DFT results

We ran HSE06 hybrid DFT on β-NaFeO2-type zinc germanium dinitride and found that its net magnetization is 0.0 μB/atom.
We ran r²SCAN+rVV10 on NbTe4 (P4/ncc) and found that its net magnetization is 0.0 μB/atom.
When NiIrSi (#62) is calculated with r2SCAN meta-GGA (remark: the magnetic order is undecided), the net magnetization is 0.0 μB/atom.
We ran r2SCAN meta-GGA on SrCaMnO4 (I4mm) and found that its net magnetization is 0.0 μB/atom.
We ran r²SCAN+rVV10 on AsSe2 (#5) and found that its net magnetization is 0.0 μB/atom.
We ran r2SCAN meta-GGA on SrYAl3O7 (#35) and found that its net magnetization is 0.0 μB/atom.
When Sc7NbW12O48 (P1) is calculated with r2SCAN meta-GGA (remark: the magnetic order is undecided), the net magnetization is 0.0 μB/atom.
We ran vdW-DF3-opt2 on Ba4Cu (P63/mmc) and found that its net magnetization is 0.0 μB/atom.
We ran r2SCAN meta-GGA on Na5Hg2 (#15) and found that its net magnetization is 0.0 μB/atom.
When Pd3AuBi6Sb2 (#148) is calculated with r²SCAN+rVV10, the net magnetization is 0.0 μB/atom.
We ran r²SCAN+U on Ca16MnV15O48 (P-1) and found that its net magnetization is 0.1 μB/atom.
When anti-Ruddlesden–Popper Ca4Bi2O is calculated with r²SCAN+rVV10, the net magnetization is 0.0 μB/atom.
When B1 potassium iodide is calculated with r2SCAN meta-GGA, the net magnetization is 0.0 μB/atom.
When Yb5Si3 (#140) is calculated with r2SCAN meta-GGA (remark: the magnetic order is undecided), the net magnetization is 0.1 μB/atom.
We ran r2SCAN meta-GGA on SrMo2O4(AsO4)2 (P21/c) and found that its net magnetization is 0.0 μB/atom.
When Bi2W2O9 (#60) is calculated with r²SCAN+rVV10, the net magnetization is 0.0 μB/atom.